## Ag3AsO4 (silver orthoarsenate) (Pmn2_1, No. 31)
HSE06 results
net magnetic moment μ: 0.0 Bohr magnetons per atom

## Be2VBO6 (C2), temperature: 300, grain: 20, mass of: B, mass: 27.0
Boltzmann equation in the hybrid HSE06, with B's mass set to 27 results
κl,avg (grain size 20 nm, T = 300 K, BTE/HSE06, mass of one species changed): 7.10 W/(m·K)

## YIn5N6 (P3m1, No. 156), temperature: 300, grain: 50
Boltzmann equation in PET-MAD, on a structure that the potential relaxed and DFT didn't results
proportion of heat-carrying phonon scattering due to 4-phonon interactions at 300 K (Peierls-Boltzmann equation, machine-learning force field): 6.0 %
phonon MFP at 50% of cumulative κL at 300 K from the Boltzmann transport equation with an MLIP: 188.9 nm
κph(300 K) along a from Boltzmann transport with a machine-learned force field: 28.82 W/(m·K)
lattice thermal conductivity κb at 300 K from BTE calculations with an ML potential: 28.82 W/(m·K)
MLIP-based BTE lattice thermal conductivity along c at 300 K: 32.81 W/(m·K)
orientationally averaged lattice thermal conductivity κ_lat with grain-boundary scattering (d = 50 nm, T = 300 K, ML potential, BTE): 8.85 W/(m·K)

## Ca2MgSiTe (P4/nmm, No. 129), temperature: 300
r2SCAN results
κL,c(300 K) from DFT (r2SCAN) + phonon BTE: 1.94 W/(m·K)

## Ba2Mg3CdAs4 (P-4m2)
HSE06+D3 results
enthalpy of formation: -1.0 eV per atom

## bixbyite aluminium oxide (Ia-3, No. 206)
HSE06 results
net magnetic moment μ: 0.0 Bohr magnetons per atom

## ZrNb2C3 (P-3m1, No. 164), (01-12)-oriented surface
r2SCAN results
WF: 3.5 eV

## Na2PbCd3O6 (P3_112, No. 151)
HSE06 results
enthalpy of formation: -1.2 eV per atom

## NaAl2GeAs (P3m1, No. 156), temperature: 300
Boltzmann equation in PET-MAD, on a structure that the potential relaxed and DFT didn't results
mean lattice thermal conductivity κL at 300 K (BTE, machine learning potential): 5.22 W/(m·K)
maximum directional lattice thermal conductivity κ_lat at T = 300 K (BTE with MLIP force constants): 7.00 W/(m·K)
lattice contribution to the thermal conductivity at 300 K, minimized over direction (Boltzmann equation, ML interatomic potential): 1.67 W/(m·K)
κL,max/κL,min at 300 K (MLIP, BTE): 4.20
MLIP-BTE average κ_lat at 300 K with no isotope scattering: 5.31 W/(m·K)
mean relative phonon linewidth at 300 K (BTE, machine-learning potential): 1.77 %

## skutterudite Sn3Ir2Te3
r2SCAN results
volume: 26 Å^3/atom

## Ru2HfSi (Fm-3m, No. 225), (2 1 0)-oriented surface
r2SCAN results
E_surf: 2.7 J m-2

## L12 LuGa3, (1 1 0)-oriented surface
PBEsol results
E_surf: 1.2 J m-2

## Mg3VO4 (R-3m)
Boltzmann equation in r²SCAN+U results
remark: without scattering by spins
ratio of maximum to minimum directional lattice thermal conductivity at 300 K from the Boltzmann transport equation with r2SCAN+U: 1.53
smallest principal value of the lattice thermal conductivity tensor at 300 K from the Boltzmann transport equation with r²SCAN+U: 21.35 W/(m·K)
mean phonon thermal conductivity κph at 300 K calculated using r2SCAN with a Hubbard U correction: 28.9 W/(m·K)

## Li3Ag3PbBr8 (R3m, No. 160)
G0W0@r²SCAN results
theoretical minimum direct gap minus fundamental gap from G0W0, excluding exciton binding: 0.00 eV

## LuIr3Si7 (R-3c, No. 167)
r²SCAN, at 300 K with vibrations results
r2SCAN volume at 300 K including vibrational effects: 15.12 Å^3/atom

## A15 W3Si, (3 1 0)-oriented surface
r2SCAN results
WF: 4.5 eV